DFT results

| Compound | System | Method | Result |
|---|---|---|---|
| the intermediate in the aqueous oxidation of the Ge-Ge bond of Ge(GeH3)2(OH)-GeH3 (a cluster model of germanium) by peracetic acid with HF | 3 further explicit waters, etchant at 1 mol/L, its parts already together, multistep oxidation; at this point: adduct | ωB97M-V/SMD//B3LYP-D4 | WBI of the Ge–Ge bond to the leaving group 0.96; IAO partial charge of the central Ge 0.38 e; IAO charge on the leaving Ge 0.30 e |
| second transition state in the aqueous cleavage of the Ge-Ge bond of Ge(OH)F2-GeH3 (a cluster model of germanium) by HF | 3 further explicit waters, etchant at 1 mol/L, associative path; at this point: Ge-Ge breaks and H transfer | ωB97M-V/SMD//B3LYP-D4 | WBI of the Ge–Ge bond to the leaving group 0.37; IAO partial charge of the central Ge 1.63 e; IAO charge on the leaving Ge 0.50 e |
| aqueous Ge(OGeH3)(GeH3)2-GeH3 | before any attack on the bond shown by the dash | ωB97M-V/SMD//B3LYP-D4 | WBI of the Ge–Ge bond to the leaving group 0.95; IAO partial charge of the central Ge 0.45 e; IAO charge on the leaving Ge 0.25 e; orbital energy of the HOMO -8.904 eV; LUMO energy level (E_LUMO, potentially a diffuse state) 1.010 eV |
| the second transition state in the aqueous cleavage of the Ge-Ge bond of Ge(OH)2-Ge on an edge of a ten-atom cage cut from germanium and capped with H, as on a (100) face (a cluster model of germanium) by OH⁻ | 3 further explicit waters, etchant at 1 mol/L, associative path; at this point: Ge-Ge breaks | ωB97M-V/SMD//B3LYP-D4 | WBI of the Ge–Ge bond to the leaving group 0.26; IAO partial charge of the central Ge 1.25 e; IAO charge on the leaving Ge -0.35 e |
| first transition state in the aqueous cleavage of the Ge-Ge bond of Ge(OH)3-GeH3 (a cluster model of germanium) by F⁻ with NH4⁺ | 3 further explicit waters, etchant at 1 mol/L, its parts already together, associative path; at this point: Ge-F forms | ωB97M-V/SMD//B3LYP-D4 | WBI of the Ge–Ge bond to the leaving group 0.90; IAO partial charge of the central Ge 1.35 e; IAO charge on the leaving Ge 0.26 e; Wiberg bond order of the Ge–F bond being formed 0.17 |
| second transition state in the aqueous cleavage of the Ge-Ge bond of Ge(GeH3)(OH)2-GeH3 (a cluster model of germanium) by F⁻ | 2 further explicit waters, etchant at 1 mol/L, associative path; at this point: Ge-Ge breaks | ωB97M-V/SMD//B3LYP-D4 | WBI of the Ge–Ge bond to the leaving group 0.10; IAO partial charge of the central Ge 1.35 e; IAO charge on the leaving Ge -0.39 e |